compound; space group; case; functional; result
Ba2SrTl3S3Cl3; Cm; -; r2SCAN+rVV10; volume 32 Å³/atom
Pb₃Si₂Ge; #8; -; HISS; calculated band gap 0.0 eV
Ga2S2Se; I41md; -; G0W0+BSE; refractive index at 589 nm with excitons 2.473
Na₃WO₃F₃; #146; +2.4% uniaxial strain along [0001], other dimensions held; DFT (r2SCAN); calculated smallest direct gap 5.217 eV